ordered Hf₂Ge₀.₅Si₀.₅ (I422, #97) | DFT-r2SCAN | CIE L*: 74 | CIELAB a*: 0.00 | color parameter b*: 2 | CIELAB chroma C*: 2
PtPd₂Mg₈ (C2/m, #12) | DFT-r2SCAN | CIE L*: 88 | CIELAB a*: -1 | color parameter b*: 3 | CIELAB chroma C*: 3
Sn₄InTe₅ (Immm, #71) | r2SCAN+rVV10 | 5s-projected electron count per In site in the occupied bands: 1.5 | barycentre of the filled part of the In 5s band referenced to the Fermi energy: -4.51 eV | 5p-projected electron count per In site in the occupied bands: 1.5 | 5s-projected electron count per Sn site in the occupied bands: 1.9 | barycentre of the filled part of the Sn 5s band referenced to the Fermi energy: -6.39 eV | 5p-projected electron count per Sn site in the occupied bands: 2.0
NaRb₂Br₃ (C2/c, #15) | r2SCAN+rVV10 | energy above the convex hull: 39 meV atom⁻¹ | E_coh: 3.09 eV/atom | crystallographic density D_x: 3.40 g/cm³
Li₂GeBr₄ (Fdd2, #43) | r2SCAN+rVV10 shifted to the HSE06 gap | refractive index in the long-wavelength limit: 2.13 | ε_inf: 4.53 | 589 nm refractive index: 2.24 | long-wavelength Δn: 0.084 | birefringence at a wavelength of 589 nm: 0.113 | Abbe's number: 13
W₂Rb₃Cl₉ (P6₃/mmc, #194) | r2SCAN+U+rVV10 | CBM effective mass: 4.50 mₑ
Ti3Fe2 (P4/mmm) | DFT-r2SCAN | reflectivity for light of wavelength 450 nm: 57 % | reflectivity for light of wavelength 550 nm: 58 % | reflectivity for light of wavelength 633 nm: 57 % | reflectivity for light of wavelength 650 nm: 56 %
Ga₄CuPdMg₂ (Amm2, #38) | DFT-r2SCAN | Im ε_inter at ħω = 0.5 eV: 96 | Im ε_inter at ħω = 0.75 eV: 57 | Im ε_inter at ħω = 1 eV: 41 | Im ε_inter at ħω = 1.25 eV: 34 | Im ε_inter at ħω = 1.5 eV: 29 | Im ε_inter at ħω = 2 eV: 22
FeGdKO₃ (Cmcm, #63) | r2SCAN+U | CBM effective mass: 0.63 mₑ
PaON (Pnma) | r2SCAN shifted to the HSE06 gap | refractive index along the a axis at 589 nm: 2.86 | refractive index along the b axis at 589 nm: 2.83 | refractive index along the c axis at 589 nm: 2.81
Au₃Sb₂ (Ibam, #72) | DFT-r2SCAN | (ρλ)_max (worst transport axis): 17.6 ×10⁻¹⁶ Ω m²
HoTlNa₂Br₆ (R3, #146) | r2SCAN+rVV10 shifted to the HSE06 gap (remark: 4f levels left out) | direct absorption edge (α = 1 μm⁻¹): 4.92 eV | theoretical excess of the optical onset over the energy gap: 0.03 eV | direct absorption edge (α = 10 μm⁻¹): 4.98 eV | linear absorption coefficient (direct transitions, 589 nm): 0.00 per μm | theoretical maximum power conversion efficiency of a 0.5 μm thick solar cell from direct absorption: 0.0 %
CuYSrSe₂S (Cmcm, #63) | DFT-r2SCAN | shear elastic modulus: 32.6 GPa | Young's modulus: 82.3 GPa | Poisson ratio (ν): 0.26 | crystallographic density D_x: 5.11 g/cm³ | hydrostatic bulk modulus: 57.4 GPa | universal anisotropic index: 0.61
CuAu₂Si (Imm2, #44) | DFT-r2SCAN | B_0: 117 GPa
IrYRa₂O₆ (Fm3̄m, #225) | DFT-r2SCAN | average volume per atom: 15.0 A^3/atom
TmK₂SbTe₄ (P2/m, #10) | r2SCAN+rVV10 shifted to the HSE06 gap | n(589 nm) nearly ⊥ ab: 3.16 | refractive index at 589 nm for light polarized at 3° to a: 4.28 | refractive index along the b axis at 589 nm: 4.35